DFT results

Crystal, Case, Theory, Remark, Adsorption energy before reaction (negative if bound) [eV], Reaction energy (from the separated reactants to the product) [eV]
H-terminated Si(110) (one H per surface Si atom), "etch step (*Si)(*SiH)2SiH + H2(g) → (*SiH)2SiH2 + *SiH (H2 breaking the Si-Si back bond), A_cell = 1.25 nm²", rev-vdW-DF2//r2SCAN+rVV10, not checked against measurements, -0.04, 0.43